Calculated properties

PW6B95-D3(BJ)//ωB97X-D3(BJ) predicts that the gas-phase ligand exchange WO(CH3)2F2 + Al(CH3)3 → WO(CH3)3F + Al(CH3)2F (remark: not checked against measurements) has a heat of reaction ΔH at 298 K of -56.7 kJ mol⁻¹.

rev-vdW-DF2 predicts that solid Cr(C12H18)(CO)3 (C12H18 has SMILES Cc1c(C)c(C)c(C)c(C)c1C) (crystal type: molecular, space group: Pbca, formula units per cell: 8) (remark: this method missed its lab check on differences between like compounds) has a ΔZPE of sublimation of -3.4 kJ mol⁻¹.

r²SCAN gives chlorine trapped by the nitrogen vacancy in WN [Pm-3m, No. 221] (Cl adjacent to 4 W and 8 N, including the cost of creating the N vacancy, relative to gas-phase Cl2 and pure nitrogen) (remark: not checked against measurements) a solution energy without ZPE correction of 2.96 eV and a ZPE-corrected solution energy of 3.01 eV.

rev-vdW-DF2 gives an ordered monolayer of the phosphonic acid C4H11O3P (R-PO(OH)2 → RPO3* + H2, R = butyl) on bare (110) surface of RuAl (surface density 3.19 molecules per nm², 2 in each cell) (remark: not checked against measurements; r2SCAN+rVV10's magnetism here may be an artefact; the molecules pull a cation off the surface, and may etch it) a monolayer formation energy per molecule from the uncoated substrate and the vapor (negative values favorable) of -2.77 eV and an area-normalized reaction energy with respect to the uncoated substrate and the vapor (negative values favorable) of -8.8 eV/nm².

LAK on r2SCAN geometries predicts that an O atom (bonded to 3 In; to 3 In and 1 Ga without the defect; 2.65 Å from the defect) at an O vacancy (charge +2; the missing O was bonded to 4 In; nearest metals In at 2.3 Å, In at 2.4 Å, In at 2.6 Å, In at 2.7 Å and Ga at 3.3 Å) in amorphous In-Ga-Zn-O (In:Ga:Zn = 3:2:1) (remark: such values missed their lab check; a learned potential made the glass; the structure isn't a minimum in HSE06) has a C_Q (e²qQ/h) of ¹⁷O of 3.05 MHz.

PBEsol predicts that the band of the O-H stretch of hydrogen-bonded OH bonded to Si (one mode per cell) at the reacting site before the step O-HfCl3* + tBuOH → O-HfCl2(OtBu)* + HCl (earlier: HfCl4 binds at O-H and loses Cl as HCl) on (101) surface of α-cristobalite SiO2 with 4.9 Q³ silanols/nm² (cell area 1.6 nm²) (remark: not checked against measurements; rough, from few k-points) has a total in-plane IR intensity per cell (both components added) of 770 km/mol.

HSE06 gives the point defect Au_Ge in ordered GeSe0.75S0.25 [P-1, No. 2] (ordered alloy, 2i site coordinated by 1 S and 2 Se, mean distance 2.53 Å) (remark: a charge may not be stable; a further charge may be stable) a lowest thermodynamically stable charge state of -3 e.

r2SCAN ΔSCF on r2SCAN+rVV10 geometries gives a surface Al atom (bonded to 3 O, and to N of the adsorbate; 2.2 Å below the adsorbate-free surface's top heavy atom) beside the adsorbed product of the step O-H* + SiH(NMe2)3 → O-SiH(NMe2)2* + HNMe2 on chlorinated α-Al2O3(0001) surface with 5.1 nm⁻² terminal Cl and 5.1 nm⁻² bridging OH (coverage = 0.73/nm2) (remark: its lab check passed, but had no case like this; the product may have lower forms) a ΔBE(Al 2p3/2) vs. the substrate peak of -0.07 eV, a ΔBE_initial(Al 2p3/2) vs. substrate peak of -0.19 eV and a final-state term of ΔEB(Al 2p3/2) relative to the substrate peak of 0.12 eV.

HSE06 gives the point defect Fe_i in ordered Mg0.25Zn0.75Se [P-43m, No. 215] (ordered phase of the alloy) a minimum Fe–Se interatomic distance in charge state +2 of 2.49 Å and a minimum Fe–Se interatomic distance in charge state +1 of 2.35 Å.

r2SCAN+rVV10//rev-vdW-DF2 predicts that the reaction NH3* + O* → NH2* + OH* on Al/Cu-terminated θ-CuAl2(101) (remark: not checked against measurements) has an energy of reaction with all species adsorbed separately of 0.24 eV.

TASK predicts that a P_Si substituent at a Si dangling-bond site with three N back-bonds near the Si3N4/polar-Al0.25Ga0.75N interfaces (1.0 Å into amorphous Si3N4 from interface 2 (N face, (000-1), of Al0.25Ga0.75N)) (remark: one site in one model; the same calculation in HSE06 missed its lab check) has an Et − Ev (0/-1), Al0.25Ga0.75N of 3.45 eV and an Et − Ev (-1/-2), Al0.25Ga0.75N of 3.68 eV.

rev-vdW-DF2 gives the reaction CH3CH(CH3)OH* → CH3C(CH3)OH* + H* on Ru(0001) precovered with 1.3 dmpd per nm² (1.59 nm² cell, dmpd: 2,4-dimethylpentadienyl) a length of the breaking C-H bond in the transition state of 1.48 Å, a magnitude of the TS imaginary frequency with the slab atoms held fixed of 831 cm-1, a net charge on the adsorbate at the saddle point (Bader partitioning) of -0.14 e and a zero-point energy contribution to the forward activation barrier of -0.17 eV.

PBEsol on HSE06 geometries predicts that the (Fe_i + Au_Si) complex in diamond cubic Si [Fd-3m, No. 227] (charge 0, spin 3/2, about Cs symmetry, nucleus: Fe with 9 Si at 2.40 to 2.91 Å and 1 Au at 2.56 Å, part of the defect and with the most spin) (remark: transition-metal guests' couplings missed their lab check; another electronic state than HSE06's; not a gapped ground state in this method; the orbital term is left out, and may be large) has an isotropic ⁵⁷Fe hyperfine coupling constant A_iso of -0.12 MHz and a ⁵⁷Fe dipolar hyperfine parameter A_dip (A∥ = A_iso + 2A_dip) of 0.03 MHz.

PBEsol on r2SCAN geometries predicts that a single interstitial Ir atom in a-GeSe (average of the lowest-energy sites of the cells) (remark: not checked against measurements; a learned potential made the glass; inside a band) has a charge-state transition level (+1/+3) referenced to the VBM of -0.05 eV.

LAK on r2SCAN geometries gives an O atom (bonded to 1 In and 3 Zn; 2.84 Å from the defect) at an O vacancy (charge +2; the missing O was bonded to 2 In and 2 Zn; nearest metals In at 2.4 Å, In at 2.5 Å, Zn at 2.5 Å, Zn at 2.9 Å and Zn at 2.9 Å) in a-InZnO (In:Zn = 1:3) (remark: such values missed their lab check; a learned potential made the glass; the sign means little, as η is near 1) a C_Q (e²qQ/h) of ¹⁷O of 3.05 MHz.

CCSD(T)//ωB97X-D3(BJ) predicts that the gas-phase ion-pair formation e⁻ + Sc(OMe)3 → Sc(OMe)2⁺ + OCH3⁻ + e⁻ (remark: not checked against measurements) has a thermochemical threshold Eth(0 K) of 9.23 eV.